Simulation summary

We ran HSE06 on r²SCAN geometries on a Ga atom (with a share of the trapped electrons; neighbours O at 1.83, 1.92 and 1.92 Å; nearest metal Zn at 2.57 Å; 4.31 Å from the defect) at interstitial H (charge -1; as a hydroxyl; nearest metals Zn at 2.4 Å, Zn at 2.5 Å, In at 2.7 Å, Zn at 2.8 Å and Zn at 3.3 Å) in In-Ga-Zn oxide (amorphous, 1:1:2 metal atomic ratio) (remark: such values missed their lab check; a learned potential made the glass; metals trap two of the electrons, and in HSE06 such forms are almost never as stable as charge +1; includes a lasting rearrangement of the glass) and found that its quadrupole coupling C_Q of ⁷¹Ga is 24.2 MHz and its field-gradient asymmetry η is 0.65.
When WS2 (2H polytype, P63/mmc) containing 3.7×10²⁰ Ta atoms per cm³ on 2% of its W lattice sites (neutral dopants periodically arranged in the layered bulk, cell fixed to the undoped r2SCAN+rVV10 one, spin-orbit interaction omitted) is calculated with TASK on r²SCAN+rVV10 geometries (remark: the same calculation in HSE06 missed its lab check), the optical effective mass along c (undoped host with as many holes in rigid bands) is 0.768 m_e and the optical effective mass perpendicular to c (undoped host with as many holes in rigid bands) is 0.651 m_e.
When In2O3:Si (Ia-3, 6.25% of In sites, [Si] = 1.9×10²¹ cm⁻³) (neutral dopant in a periodic supercell, site coordinated by 6 O, undoped r2SCAN lattice parameters, site symmetry -3, without SOC) is calculated with r2SCAN (remark: not checked against measurements; another form is close in energy, and other methods may prefer it), the calculated mean energy of the impurity band in the gap (above the valence band edge) is 0.07 eV, the calculated bottom of the impurity band in the gap (above the valence band edge) is 0.00 eV, the calculated top of the impurity band in the gap (above the valence band edge) is 0.14 eV, the filling of the impurity band in the gap is 100 %, the share on Si of the impurity band in the gap is 0.0 % and the share on Si's neighbors of the impurity band in the gap is 60 %.
When the reaction Ru(tmm)(CO)3 → Ru(tmm)(CO)2* + CO (Ru(tmm)(CO)3 = tricarbonyl(trimethylenemethane)ruthenium) at a full inhibitor layer of ethanol (bound by EtOH + OH* → C2H5O* + H2O; 5.4 per nm²), less one molecule per cell, on amorphous Al2O3 with 7.2 OH/nm² (1.11 nm² supercell) is calculated with rev-vdW-DF2//r²SCAN+rVV10 (remark: not checked against measurements; a product has no bond to the surface, and might desorb; one patch of a glass that a learned potential made; the slab has a lower form), the reaction energy (from the separated reactants to the adsorbed products) is 2.02 eV and the reaction energy (from the separated reactants to the separated products) is 2.03 eV.
We ran r²SCAN+rVV10//rev-vdW-DF2 on MoO(CH3)F3* dissociation into MoOF3* and CH3* on Mo(110) (remark: this method puts whole depositions too far uphill) and found that its reaction energy (each species adsorbed separately) is -0.68 eV.
When a Ta-on-Mo substitution in tetragonal moly disilicide is calculated with r2SCAN (remark: not checked against measurements), the relaxation volume is 2.9 Å³, the slope of the formation energy with tensile biaxial strain in the (001) plane is -26 meV/% and the slope of the formation energy with tensile strain under uniaxial stress along [100] is -10 meV/%.
When a 5-layer stack of MoS2 in AbA BcB CbC AcA CaC stacking (sites labeled bottom to top, uppercase for anions and lowercase for cations) is calculated with r²SCAN+rVV10 (remark: not checked against measurements), the conduction band minimum relative to the vacuum above (at K) is -4.387 eV, the share of the conduction band minimum on layer 1 from the bottom is 0.00 %, the share of the conduction band minimum on layer 2 from the bottom is 0.00 %, the share of the conduction band minimum on layer 3 from the bottom is 0.00 %, the share of the conduction band minimum on layer 4 from the bottom is 100 % and the share of the conduction band minimum on layer 5 from the bottom is 0.00 %.
When an Ag-on-C substitution in beta-carborundum (q = +3, without phonon-carrier scattering) is calculated with PBEsol (partly with r²SCAN force constants) + T-matrix and Boltzmann transport (remark: the same calculation in r2SCAN missed its lab check on dopants that give free carriers; the defect's scattering is probably a little low; from a small supercell, whose images affect the defect strongly), the lattice thermal conductivity at 300 K (1e17 defects/cm³) is 478 W/(m K), the lattice thermal conductivity at 300 K (1e18 defects/cm³) is 463 W/(m K), the lattice thermal conductivity at 300 K (1e19 defects/cm³) is 382 W/(m K) and the lattice thermal conductivity at 300 K (1e20 defects/cm³) is 173 W/(m K).
When Ru on Al's site in CuAu-ordered GaAlAs2 (P-4m2) (an ordered alloy) is calculated with r2SCAN (remark: this charge state isn't settled), the distance from the Ru atom to its nearest neighbour, As (charge -1) is 2.39 Å and the displacement of the Ru atom from the lattice site (charge -1) is 0.02 Å.
When wurtzite AlN with Y on 16.7% of the cation sites ((0001) film at +2% biaxial strain, one quasi-random Al40Y8N48 cell) is calculated with LDA (remark: not checked against measurements), the longitudinal sound speed along c at open circuit is 8.88 km/s.
When the gas-phase dissociation Si(NEtMe)(OMe)2 → Si(OMe)2 + NEtMe is calculated with r²SCAN-D4//ωB97X-D3(BJ) (remark: not checked against measurements), the bond dissociation energy at 0 K is 1.97 eV.
When transition state 2 of the aqueous Si(NH2)2F-NHSiH3 + HF reaction (Si-N cleavage, silicon nitride cluster model) (6 further explicit waters, etchant at 1 mol/L, associative path; at this point: Si-O forms) is calculated with B3LYP-D4/C-PCM, the Si-N distance (bond to the leaving group) is 1.749 Å, the magnitude of the imaginary frequency is 114 cm-1, the Si-O distance (forming bond) is 2.501 Å and the angle between the forming bond and the bond to the leaving group is 169 degrees.
We ran HSE06 on r²SCAN geometries on Al-doped 4H-SiC (P6₃mc, 3.0×10²¹ cm⁻³, 6.25% of C sites substituted) (uncharged dopants in a regular array, each on a hexagonal site next to 4 silicon atoms, r2SCAN lattice as before doping, 3m symmetry at the dopant, SOC ignored) (remark: not checked against measurements; another form is close in energy, and other methods may prefer it; one dopant per cell can't show mixed charge states) and found that its number of free carriers per dopant in the host's bands is 0.00.
We ran r²SCAN + Boltzmann transport on hcp Ru(0001) with an ordered adlayer of one O atom per primitive surface cell (minimal surface repeat unit) (remark: this method missed its lab check; the layer's order was imposed; the layer has no moiré or disorder to scatter from) and found that its diffuseness 1 - p of electron scattering (share of drift momentum lost, 0 if specular) is 0.031 and its added resistivity times thickness per surface of a thick film is 0.22 μΩ cm nm.
We ran r²SCAN+rVV10 on the reconstructed clean β-Ga2O3(010) surface after adsorption of 0.7 HF molecules per nm² (1.37 nm² surface cell) (remark: a rebuilt layer, which a real surface needn't reach; from a provisional projection) and found that its mean ICOHP of the intact back bonds to Ga before the modification (surface O bonded to 1 H of the added atoms) is -5.86 eV and its mean ICOHP of the intact back bonds to Ga after the modification (surface O bonded to 1 H of the added atoms) is -5.31 eV.
When the first transition state in the aqueous cleavage of the Si-H bond of Si(GeH3)(SiH3)2-H (a cluster model of SiGe) by F⁻ (3 further explicit waters, etchant at 1 mol/L, associative path; at this point: Si-F forms) is calculated with B3LYP-D4/C-PCM, the Si-H distance (bond to the leaving group) is 1.484 Å, the magnitude of the imaginary frequency is 95 cm-1, the Si-F distance (forming bond) is 2.152 Å and the angle between the forming bond and the bond to the leaving group is 81 degrees.
When an O atom (bonded to 2 In, 1 Ga and 1 Zn; 3.22 Å from the defect) at interstitial H (charge -1; as a hydroxyl; nearest metals Ga at 2.4 Å, In at 2.5 Å, In at 2.8 Å, In at 3.2 Å and Zn at 3.3 Å) in a-InGaZnO4 model prepared by cooling at 3 K/ps is calculated with HSE06 on r²SCAN geometries (remark: such values missed their lab check; a learned potential made the glass; it may ionize in a larger cell; metals trap two of the electrons, and in HSE06 such forms are almost never as stable as charge +1; includes a lasting rearrangement of the glass; the sign means little, as η is near 1), the quadrupole coupling C_Q of ¹⁷O is 2.07 MHz.
We ran RPBE//rev-vdW-DF2 on the cleavage of Al(CH3)3* into Al(CH3)2* and CH3* on the aluminum-terminated (001) face of theta-CuAl2 already bearing 6.8 adsorbed CH3 per square nanometer (surface cell area 1.46 nm²) (remark: this method puts whole depositions too far uphill; the surface itself rearranges; the layer rearranges into a higher form than its reference, and a lower one may exist) and found that its reaction energy (each species adsorbed separately) is 1.61 eV.
We ran HSE06 at r²SCAN's lattice on a vacancy of O next to interstitial H in Cu2O (Pn-3m) (charge +1, D2d but nearly Td symmetry, local vibrational mode: the 2nd highest of 2) (remark: the H fills the vacancy) and found that its harmonic wavenumber (72-site cell, one k-point) is 1260 cm-1.
We ran r²SCAN+rVV10 on a free-standing (011) film of 8 cation layers cut from polar orthorhombic (Pca21) Hf0.5Zr0.5O2 (polar axis c, Hf and Zr in alternate planes, 1×2 cell, with 3 × (OH⁻ added on the positive face and H⁺ added on the negative face) per 75 Å² cell) (remark: not checked against measurements; includes the effect of the field from its faces' net charge; it may have no barrier to the lower form; only metastable) and found that its excess stress per face along the cell's 5.25 Å edge (positive if tensile) is -1.07 N/m, its excess stress per face perpendicular to the cell's 5.25 Å edge (positive if tensile) is 2.16 N/m and its magnitude of the shear excess stress per face along the cell's 5.25 Å edge is 0.36 N/m.
When the process e⁻ + SnCl3(NSi2H6) → SnCl3 + NSi2H6⁻ (dissociative attachment, gas phase) is calculated with PBE0-D3(BJ)//ωB97X-D3(BJ) (remark: not checked against measurements), the thermochemical threshold energy at 0 K is 0.31 eV.
We ran DD-PBE0 on N on O's site in amorphous In-Ga-Zn oxide (In:Ga:Zn = 1:1:4) (at an O site originally bonded to Ga at 1.83 Å, Zn at 1.98 Å, In at 2.05 Å, Fermi level at the conduction band minimum, against ½N2 and ½O2) (remark: a learned potential made the glass; not checked against measurements, and a related check on crystals missed; a single hole may be bound too weakly; one site in one model) and found that its formation energy (charge 0) is 4.79 eV.
We ran PBE0-D3(BJ)/SMD//B3LYP-D4 on the aqueous cleavage of the Si-O bond of Si(OH)2-O in the ring Si(OH)2O(Si(OH)2O) (a cluster model of strained SiO2) by HF (3 extra explicit H2O, [etchant] = 1 M, associative pathway) (remark: this method missed its lab check; in ωB97M-V/SMD it lies below a neighboring minimum, so is no barrier from that side) and found that its Gibbs energy of the second transition state relative to the separated reactants (Si-O breaks and H transfer, 25 °C) is -28.5 kJ/mol.
We ran LDA on a TiO2/ZrO2 superlattice (rutile phase, (001) stacking) (2 and 1 cation planes in turn, stress-free, space group Cmcm, the ideal rutile cell's axes a ≤ b, single domain at 0 K and fixed strain) (remark: the same calculation in r2SCAN+rVV10 missed its lab check; the rutile cell can't hold a distortion that may lower it; undoped rutile TiO2 comes out much too soft) and found that its lowest principal static permittivity is 101, its middle principal static permittivity is 215 and its highest principal static permittivity is 235.